Calculated properties

Mg2GeO4 (P-3m1); PBEsol; birefringence Δn (ne − no): 0.068